First-principles data

Task: estimate the DFT-PBEsol result for CaSbO3 (R-3).
Answer: V/N 13.6 Å^3/atom

Q: What does LAK give for Ba2BiTaO6 (R-3)?
A: The 50th-percentile optical transition energy is 7.418 eV.